We ran transition-state theory on r2SCAN+rVV10 on the reaction N-H* + MoO2Cl2 → N-MoOCl2(OH)* at a full inhibitor layer of butanethiol (bound by BuSH + NH2* → C4H9S* + NH3; 3.4 per nm²), less one molecule per cell, on Si(100)-(2×1), with one NH2 and one H on each dimer, and every NH2 on the same side of the row (1.18 nm² cell, gas at 10 Pa) (remark: not checked against measurements; with estimated vibrations) and found that its log10 of the pre-exponential factor for the reaction from the adsorbed state in s⁻¹ at 400 °C is 10.1 and its log10 of the first-order rate constant for reaction of the adsorbed species, in s⁻¹, at 400 °C is -3.6.
When the reaction MoF6 → MoF4* + F* + F* at a full inhibitor layer of 3-hexyne (bound by hexyne → C6H9* + ½ H2; 3.3 per nm²) on Mo(110) (clean surface) (1.54 nm² slab cell, gas phase at 10 Pa) is calculated with transition-state theory on optB88-vdW//r2SCAN+rVV10 (remark: not checked against measurements; from a constrained structure, not a true saddle; the adsorbed precursor is ionized, so this holds only at about one per cell; the inhibitors move aside, over an unknown barrier; the top is only an upper limit; the top may be a constrained point on the way into the layer; with estimated vibrations), the log10 of the first-order rate constant for reaction of the adsorbed species, in s⁻¹, at 400 °C is 2.8.
We ran r2SCAN+rVV10 on bis(diethylamino)silane adsorbed on a full inhibitor layer of butanethiol (bound by BuSH → C4H9S* + ½ H2; 6.1 per nm²) on Cu(111) (clean surface) (1.48 nm² periodic slab model) and found that its d_min(H_molecule–H_inhibitor) is 2.23 Å, its vertical distance of the precursor's Si above the undisturbed layer's highest heavy atom is 5.0 Å and its net QTAIM (Bader) charge of the adsorbed species is 0.00 e.
We ran rev-vdW-DF2//r2SCAN+rVV10 on the reaction [C8H17O3P]H* + Hf(NMe2)4 → [C8H17O3P]Hf(NMe2)3* + HNMe2 (Hf(NMe2)4 = tetrakis(dimethylamido)hafnium) at a full inhibitor layer of octylphosphonic acid (bound by OctPO3H2 + OH* → PC8H18O3* + H2O; 4.1 per nm²) on non-crystalline SiO2 with 4.1 surface OH groups per square nanometer (1.45 nm² periodic slab model) (remark: not checked against measurements; one patch of a glass that a learned potential made; the slab has a lower form) and found that its ΔE‡ relative to the separated reactants is 1.47 eV and its activation energy E_a referenced to the adsorbed state is 2.14 eV.
When H2 adsorbed on Cu2O(100) terminated by 5.6 bridging OH per nm² (native Cu oxide model) with the chemisorbed product of MoOCl4 at O-H*, namely O-MoOCl3*, after HCl is eliminated (1.43 nm² periodic slab model) is calculated with r2SCAN+rVV10 (remark: the precursor's own reaction is doubtful), the shortest H_mol···H_surf contact is 2.21 Å and the net QTAIM (Bader) charge of the adsorbed species is 0.00 e.
We ran transition-state theory on r2SCAN+rVV10 on the reaction MoCl5 → MoCl5* (between the inhibitors) at a full inhibitor layer of ethanol (bound by EtOH → C2H5O* + ½ H2; 5.4 per nm²) on Co(0001) (clean surface) (1.47 nm² slab cell, gas phase at 10 Pa) (remark: not checked against measurements; from a constrained structure, not a true saddle; the adsorbed precursor is ionized, so this holds only at about one per cell; the inhibitors move aside, over an unknown barrier; the top may be a constrained point on the way into the layer; with estimated vibrations) and found that its Arrhenius activation energy for reaction from the adsorbed state (400 °C) is 0.45 eV, its log10 of the pre-exponential factor for the reaction from the adsorbed state in s⁻¹ at 400 °C is 12.2, its log10 of the first-order rate constant for reaction of the adsorbed species, in s⁻¹, at 400 °C is 8.8 and its log10(r_fwd / s⁻¹) per site at 400 °C, reverse reaction neglected is 4.1.
When the reaction Ru(tmm)(CO)3 → Ru(tmm)(CO)2* + CO* (Ru(tmm)(CO)3 = tricarbonyl(trimethylenemethane)ruthenium) at a full inhibitor layer of 1-octanethiol (bound by OctSH → C8H17S* + ½ H2; 5.6 per nm²), less one molecule per cell, on clean TiN(100) surface (1.78 nm² periodic slab model) is calculated with rev-vdW-DF2//r2SCAN+rVV10 (remark: not checked against measurements; a higher saddle may lie on the way; from a constrained structure, not a true saddle; the reference layer relaxed to a lower form), the ΔE‡ relative to the separated reactants is 2.42 eV and the E_TS(inhibited) − E_TS(uninhibited), each at its best site is 2.72 eV.
We ran transition-state theory on r2SCAN+rVV10 on the reaction MoCl5 → MoCl4* + Cl* at a full inhibitor layer of benzoic acid (bound by PhCOOH + OH* → C7H5O2* + H2O; 4.5 per nm²), less one molecule per cell, on amorphous Al2O3 with 7.2 OH per nm² (1.11 nm² cell, gas at 10 Pa) (remark: not checked against measurements; a product has no bond to the surface, and might desorb; a surface atom is drawn up, over an unknown barrier; from a constrained structure, not a true saddle; one patch of a glass that a learned potential made; the product can fall back, so it assumes a further step that takes 1 s; the slab has a lower form; with estimated vibrations) and found that its base-10 logarithm of the per-site net rate in s⁻¹ at 250 °C, assuming no competing reactions is -8.2, its base-10 logarithm of the per-site net rate in s⁻¹ at 400 °C, assuming no competing reactions is -7.1 and its base-10 logarithm of the per-site net rate in s⁻¹ at 550 °C, assuming no competing reactions is -8.0.
When the reaction Hf(NMe2)4 → HfC8H24N4(H)* (in which the surface's O-H bond parts, with what it took from the surface in brackets; Hf(NMe2)4 = tetrakis(dimethylamido)hafnium) at a full inhibitor layer of (3-aminopropyl)triethoxysilane (bound by APTES + H* → SiC7H18NO2* + C2H6O; 1.7 per nm²) on amorphous HfO2 with 6.7 OH per nm² (1.19 nm² cell) is calculated with r2SCAN+rVV10 (remark: not checked against measurements; one patch of a glass that a learned potential made), the reaction energy from the separated reactants to the adsorbed products is -0.62 eV.
We ran r2SCAN+rVV10 on the reaction MoCl5 → MoCl4* + Cl* at a full inhibitor layer of phenylphosphonic acid (bound by PhPO3H2 → PC6H6O3* + ½ H2; 2.0 per nm²) on W(110) (clean surface) (1.48 nm² periodic slab model) (remark: not checked against measurements; from a constrained structure, not a true saddle; the adsorbed precursor is ionized, so this holds only at about one per cell) and found that its activation energy E_a referenced to the adsorbed state is 2.48 eV.
When the reaction Ru(EtCp)2 → Ru(EtCp)* + EtCp* (Ru(EtCp)2 = bis(ethylcyclopentadienyl)ruthenium) at a full inhibitor layer of aniline (bound by aniline → aniline*; 1.3 per nm²), less one molecule per cell, on Ir(111) (clean surface) (1.59 nm² slab cell, gas phase at 10 Pa) is calculated with transition-state theory on rev-vdW-DF2//r2SCAN+rVV10 (remark: not checked against measurements; from a constrained structure, not a true saddle; with estimated vibrations), the base-10 logarithm of the per-site net rate in s⁻¹ at 150 °C, assuming no competing reactions is 4.2, the base-10 logarithm of the per-site net rate in s⁻¹ at 250 °C, assuming no competing reactions is 4.1 and the base-10 logarithm of the per-site net rate in s⁻¹ at 350 °C, assuming no competing reactions is 4.1.
We ran transition-state theory on HSE06-D3(BJ)//r2SCAN+rVV10 on the reaction Ru(tmm)(CO)3 → C7H5O3Ru* + H* (by C-H scission, and then H2O leaves to the gas; Ru(tmm)(CO)3 = tricarbonyl(trimethylenemethane)ruthenium) at a full inhibitor layer of ethanol (bound by EtOH + OH* → C2H5O* + H2O; 5.7 per nm²), less one molecule per cell, on native cobalt oxide, modelled as wurtzite CoO(0001) with 5.7 bridging OH/nm² (1.40 nm² slab cell, gas phase at 10 Pa) (remark: not checked against measurements; from a constrained structure, not a true saddle; other bonds change too; the inhibitors move aside, over an unknown barrier; with estimated vibrations) and found that its base-10 logarithm of the per-site net rate in s⁻¹ at 150 °C, assuming no competing reactions is -24.6, its base-10 logarithm of the per-site net rate in s⁻¹ at 250 °C, assuming no competing reactions is -20.0 and its base-10 logarithm of the per-site net rate in s⁻¹ at 350 °C, assuming no competing reactions is -16.9.
We ran r2SCAN+rVV10 on the reaction Mo(CO)6 → Mo(CO)5* + CO on 2×1-reconstructed Ge(100) with both atoms of each dimer terminated by one H apiece (1.28 nm² periodic slab model) (remark: this method missed its lab check on barriers) and found that its activation energy E_a referenced to the adsorbed state is 1.36 eV and its ΔE‡ relative to the separated reactants is 0.91 eV.
When the reaction Ru(acac)3 → C15H20O6Ru* + H* (by C-H scission; Ru(acac)3 = tris(acetylacetonato)ruthenium) at a full inhibitor layer of butanethiol (bound by BuSH → C4H9S* + ½ H2; 5.7 per nm²), less one molecule per cell, on bare Ru(0001) (1.57 nm² cell) is calculated with r2SCAN+rVV10 (remark: not checked against measurements; a product has no bond to the surface, and might desorb), the reaction energy from the separated reactants to the adsorbed products is -0.11 eV.
When MoO2Cl2 adsorbed on a full inhibitor layer of acetic acid (bound by AcOH + OH* → C2H3O2* + H2O; 4.1 per nm²), less one molecule per cell, on amorphous MoO3 with 4.1 OH/nm² (model of the native oxide on Mo) (1.46 nm² slab cell, gas phase at 10 Pa) is calculated with transition-state theory on HSE06-D3(BJ)//r2SCAN+rVV10 (remark: not checked against measurements; a structure isn't fully relaxed; one patch of a glass that a learned potential made; the reference layer relaxed to a lower form; with estimated vibrations), the log10 of the equilibrium site occupancy (fraction of sites) by the intact molecule at 400 °C, neglecting reactions is -9.1.
When H2O adsorbed on a full inhibitor layer of pyridine (bound by pyridine → C5H4N* + ½ H2; 4.2 per nm²) on Pt(111) (clean surface) (1.67 nm² periodic slab model) is calculated with rev-vdW-DF2//r2SCAN+rVV10 (remark: r2SCAN+rVV10 missed its lab check on layers' densities and losses), the adsorption energy for molecular (undissociated) adsorption, negative if favourable is -0.25 eV.
When the reaction MoOCl3* + H2 → MoHOCl2* + HCl on AlN(0001) with 0.75 ML NH2 and 0.25 ML NH3 on the surface Al atoms, after the reaction N-H* + MoOCl4 → N-MoOCl3* + HCl (1.00 nm² periodic slab model) is calculated with rev-vdW-DF2//r2SCAN+rVV10 (remark: not checked against measurements; the polar slab has an unscreened field; the precursor's own reaction is doubtful), the reaction energy from the separated reactants to the adsorbed products is 0.45 eV, the ΔE_rxn (separated reactants → separated products) is 0.86 eV and the desorption energy of the gaseous by-product is 0.41 eV.
We ran transition-state theory on r2SCAN+rVV10 on the reaction SiMe3(NMe2) → SiMe3* + NMe2* (SiMe3(NMe2) = (dimethylamino)trimethylsilane) on non-crystalline Ta2O5 with 4.7 surface OH groups per square nanometer (1.27 nm² slab cell, gas phase at 10 Pa) (remark: this method missed its lab check on sticking probabilities; one patch of a glass that a learned potential made; the product can fall back, so it assumes a further step that takes 1 s; the slab has a lower form; with estimated vibrations) and found that its base-10 logarithm of the per-site net rate in s⁻¹ at 150 °C, assuming no competing reactions is 0.0.
When the reaction N-H* + Hf(NMe2)4 → N-Hf(NMe2)3* + HNMe2 (Hf(NMe2)4 = tetrakis(dimethylamido)hafnium) at a full inhibitor layer of (3-aminopropyl)triethoxysilane (bound by APTES → SiC9H22NO3* + H*; 1.7 per nm²), less one molecule per cell, on a-Si3N4 with an areal density of 4.3 per nm² for NH2 and 4.3 per nm² for NH (1.16 nm² slab cell, gas phase at 10 Pa) is calculated with transition-state theory on ωB97M-V//r2SCAN+rVV10 (remark: not checked against measurements; its edge-sharing tetrahedra may be unusually reactive; one patch of a glass that a learned potential made; the slab has a lower form; with estimated vibrations), the base-10 logarithm of the per-site net rate in s⁻¹ at 150 °C, assuming no competing reactions is 1.9, the base-10 logarithm of the per-site net rate in s⁻¹ at 250 °C, assuming no competing reactions is 0.0 and the base-10 logarithm of the per-site net rate in s⁻¹ at 350 °C, assuming no competing reactions is -1.3.
When HfCl4 adsorbed on a full inhibitor layer of aniline (bound by aniline → C6H6N* + H*; 3.6 per nm²) on bare CoSi2(111) with the surface stacking sequence Si/Co/Si (1.10 nm² periodic slab model) is calculated with transition-state theory on r2SCAN+rVV10 (remark: not checked against measurements; with estimated vibrations), the activation energy of non-dissociative desorption at 250 °C (Arrhenius) is 0.59 eV, the log10(ν_des / s⁻¹) for desorption of the intact molecule at 250 °C is 16.9, the log10 k_des (k_des in s⁻¹) for desorption of the intact molecule at 150 °C is 9.9, the log10 k_des (k_des in s⁻¹) for desorption of the intact molecule at 250 °C is 11.3 and the log10 k_des (k_des in s⁻¹) for desorption of the intact molecule at 350 °C is 12.2.
We ran transition-state theory on optB88-vdW//r2SCAN+rVV10 on MoCl5 adsorbed on a full inhibitor layer of butanal (bound by butanal + H* → C4H9O*; 3.0 per nm²), less one molecule per cell, on hydroxylated monoclinic ZrO2(-111), with 4.5 bridging OH per nm² (1.33 nm² cell, gas at 10 Pa) (remark: not checked against measurements; with estimated vibrations) and found that its log10 of the equilibrium site occupancy (fraction of sites) by the intact molecule at 400 °C, neglecting reactions is -2.4.
We ran r2SCAN+rVV10 on the reaction MoOCl3* + H2 → MoHCl3(OH)* on disordered RuO2 layer on Ru(0001), with 3.8 OH per nm² (a model of ruthenium's native oxide), carrying the product of O-H* + MoOCl4 → O-MoOCl3* + HCl (1.57 nm² periodic slab model) (remark: one patch of a glass that a learned potential made) and found that its d_TS(H–O) of the bond formed in the reaction is 1.27 Å, its d_TS(Mo–H) of the bond formed in the reaction is 1.95 Å, its transition-state distance of the cleaved H-H bond is 0.97 Å and its lower limit of the transition-state imaginary frequency is 1250 1/cm.
We ran rev-vdW-DF2//r2SCAN+rVV10 on tetrakis(dimethylamido)hafnium adsorbed on a full inhibitor layer of butanethiol (bound by BuSH + OH* → C4H9S* + H2O; 5.8 per nm²) on hydroxylated hexagonal La2O3(0001), with 10.0 OH per nm² (1.20 nm² cell) (remark: not checked against measurements; the slab has a lower form; the surface has many forms, and lower ones may exist) and found that its adsorption energy for molecular (undissociated) adsorption, negative if favourable is -0.54 eV.
When tricarbonyl(trimethylenemethane)ruthenium adsorbed on a full inhibitor layer of (dimethylamino)trimethylsilane (bound by SiMe3(NMe2) + H* → SiC3H9* + C2H7N; 2.8 per nm²), less one molecule per cell, on hydroxylated wurtzite ZnO(0001) (5.6 bridging OH/nm²) (1.44 nm² periodic slab model) is calculated with rev-vdW-DF2//r2SCAN+rVV10 (remark: not checked against measurements; the polar slab has an unscreened field), the adsorption energy for molecular (undissociated) adsorption, negative if favourable is -0.67 eV.